First-principles data

## CSi3 in Pm, neutral O interstitial, 24-atom cell
LDA results
density of states within about 0.4 eV of the Fermi level: 0.160 states/eV per atom

## Si4GeC3 in P-43m, As substituting for Ge, 1 in 4
PBEsol results
density of states within about 0.4 eV of the Fermi level: 0.053 states/eV per atom

## LuAl3 in P6_3/mmc, #194
PBEsol results
density of states within about 0.4 eV of the Fermi level: 0.375 states/eV per atom

## FeNi4 in I4/m, #87
PBE results
density of states within about 0.4 eV of the Fermi level: 1.163 states/eV per atom
spin polarisation near the Fermi level: -61.66 %
largest spin moment on one atom: 2.797 μB

## NbWCN in Pmm2, #25
r²SCAN results
density of states within about 0.4 eV of the Fermi level: 0.110 states/eV per atom

## scandium monotelluride in P6_3/mmc, #194
PBEsol results
density of states within about 0.4 eV of the Fermi level: 0.579 states/eV per atom

## Ag3Zn in Pm-3m, #221, neutral Zn vacancy defect, 32-site supercell
revPBE+D3(BJ) results
density of states within about 0.4 eV of the Fermi level: 0.282 states/eV per atom

## Ga5P2Bi3 in Imm2, Si substituting for Ga (next to 4 Bi), 20% Si
LDA results
density of states within about 0.4 eV of the Fermi level: 0.272 states/eV per atom

## Sr2HfRuO6 in I4/m, #87, Pb incorporated on the Sr sublattice, substituted fraction x = 1/6
PBE results
density of states within about 0.4 eV of the Fermi level: 0.287 states/eV per atom
spin polarisation near the Fermi level: -68.77 %
net spin moment of the cell: 5.999 μB
largest spin moment on one atom: 1.337 μB

## IrCoCu2Al4 in Cmm2, #35, neutral Al-on-Co antisite, 32-site supercell
LDA results
density of states within about 0.4 eV of the Fermi level: 0.293 states/eV per atom

## rhenium(VI) oxide in P6_322, #182, Nb incorporated on the Re sublattice, 25% Nb-doped, under +1.5% (0001) epitaxial strain
PBE results
density of states within about 0.4 eV of the Fermi level: 0.257 states/eV per atom

## Pt2Ni2GeSi3 in P4mm, #99, ε_biaxial = -2%, strain plane (001)
PBE results
density of states within about 0.4 eV of the Fermi level: 0.296 states/eV per atom

## NbSSe in Pm, #6, neutral interstitial H atom, 36-site supercell
r²SCAN results
density of states within about 0.4 eV of the Fermi level: 0.519 states/eV per atom

## NbWS2Te2 in P3m1, #156, Bi incorporated on the Te sublattice (next to 3 Nb), 25% Bi doping
PBEsol results
remark: doubtful
density of states within about 0.4 eV of the Fermi level: 0.413 states/eV per atom

## NbNiAl2 in I-4m2, #119, Zn incorporated on the Al sublattice (site 1 of 2), substituted fraction x = 1/18
r²SCAN results
density of states within about 0.4 eV of the Fermi level: 0.769 states/eV per atom

## Ti3Mo3Ga4 in Amm2, Si substituting for Ga (site 3 of 3), 12.5% Si
PBEsol results
density of states within about 0.4 eV of the Fermi level: 0.465 states/eV per atom

## 3C-metallic silver
LAK results
density of states within about 0.4 eV of the Fermi level: 0.295 states/eV per atom

## TiCuAl4 in I4/mmm, #139, Ge incorporated on the Al sublattice, substituted fraction x = 1/16
PBEsol results
remark: doubtful
density of states within about 0.4 eV of the Fermi level: 0.671 states/eV per atom

## NbWS2Se2 in P3m1, #156, In incorporated on the Nb sublattice, substituted fraction x = 1/4
GFN1-xTB (tight binding) results
remark: doubtful: it relaxed to a cell whose proportions differ from the given one's by over 8%
density of states within about 0.4 eV of the Fermi level: 0.514 states/eV per atom

## Mo6InAs in Pm-3, #200
r²SCAN results
density of states within about 0.4 eV of the Fermi level: 0.505 states/eV per atom

## Al2B4P3N3 in C2, #5
PBEsol results
remark: doubtful
density of states within about 0.4 eV of the Fermi level: 0.182 states/eV per atom

## Mn2Co3Ni3 in P-4m2
r²SCAN results
density of states within about 0.4 eV of the Fermi level: 0.753 states/eV per atom
spin polarisation near the Fermi level: -47.81 %
largest spin moment on one atom: 3.583 μB

## ThCr2Si2-type BaRu2As2 in I4/mmm, Si substituting for As, 3.85% Si
r²SCAN results
density of states within about 0.4 eV of the Fermi level: 0.353 states/eV per atom

## TaWSi4 in Cmmm, #65, neutral Ta vacancy defect, 36-site supercell
r²SCAN results
density of states within about 0.4 eV of the Fermi level: 0.267 states/eV per atom